DFT results

Task: estimate the TASK on r2SCAN geometries result for W:MgZnO₂ (Pmc2₁) at [W] = 6.6×10²⁰ cm⁻³, i.e. 3.12% of the Mg sites (ordered alloy, charge-neutral dopants repeated periodically, cell at the pristine-host r2SCAN lattice, dopant site symmetry m (Cs), spin-orbit omitted) (remark: not checked against measurements; another form is close in energy, and other methods may prefer it).
Answer: mean position of the minority-spin W d resonance in the conduction band with respect to the valence band top 5.75 eV, onset of the minority-spin W d-derived conduction-band states above the VBM 5.11 eV, top of the minority-spin W d-derived conduction-band states, measured from the valence band maximum 6.25 eV, filling fraction of the minority-spin W d level resonant with the conduction band 0.0 % and fraction on the tungsten atom of the minority-spin W d level in the conduction band 63 %